Calculated properties

## non-crystalline InGaZnO₄ formed by cooling at 270 kelvin per picosecond, O atom (neighbours Ga at 1.85 Å (which has 4 O), Zn at 2.23 Å (5 O), In at 2.23 Å (3 O), In at 2.25 Å (5 O); 4.51 Å from the defect) at an O vacancy holding one H (charge 0; as H on metal; the missing O was bonded to 1 In and 3 Zn; nearest metals Zn at 1.9 Å, Zn at 2.1 Å, Zn at 2.3 Å, In at 2.5 Å and Ga at 3.7 Å)
LAK on r²SCAN geometries results
remark: a learned potential made the glass; the structure isn't a minimum in HSE06; this form is never the stable one in HSE06
local s spin magnetization inside the PAW sphere: 0.011 electrons
p contribution to the atom's net spin in its projector augmented-wave (PAW) sphere: 0.076 electrons

## SiHCl₃(ads) → SiHCl₂(ads) + Cl(ads) on Si-terminated NbSi₂(101̄2), CH₃-precovered at 7.8 nm⁻², 1.53 nm² of surface per periodic cell
optB88-vdW//rev-vdW-DF2 results
remark: the same calculation in rev-vdW-DF2 missed its lab check on clean surfaces' barriers; the surface itself rearranges; the barrier may be too high, as the path starts above the reactants' lowest state; the layer rearranges into a higher form than its reference, and a lower one may exist; may include a further rebuilding of the surface; the barrier may be too low, as DFT didn't follow the whole path
forward activation barrier from the adsorbed reactant: 2.60 eV
activation energy of the reverse reaction from the separately adsorbed products: 2.79 eV